Simulation summary

VBO4 [I-4, no. 82] was studied in r²SCAN, where its bulk modulus equals 20 GPa. Within r²SCAN+rVV10, NaTlAgMgSbSe4 [R3m, no. 160] is found to have an energy of formation of -0.7 eV/atom. a (310)-oriented Cs6LiGa4NbS12 surface [C2, no. 5] was studied in r²SCAN, where its surface energy equals 0.1 J/m2. Within r²SCAN, CsSc4Zr3N8 [R-3m, no. 166] is found to have a density of 5.57 g/cm³, an energy above competing phases of 27 meV/atom, a cohesive energy of 6.38 eV/atom and a states at Fermi level of 0.08 per eV per atom. Within r²SCAN, Ti4RuO10 [P42/mnm, no. 136] is found to have a bulk modulus of 224 GPa. BaAg2SiSe4 [Ama2, no. 40] was studied in HSE06 with spin-orbit coupling, where its excess of the least direct gap over the band gap by HSE06 with spin-orbit coupling equals 0.29 eV and its narrowing of HSE06's band gap by spin-orbit coupling equals 0.01 eV. chalcopyrite BeGeP2 was studied in r²SCANh, where its energy of formation equals -0.4 eV/atom. Within r²SCAN, scandium niobate (ScNbO4) [I-4m2, no. 119] is found to have an energy of formation of -3.3 eV/atom.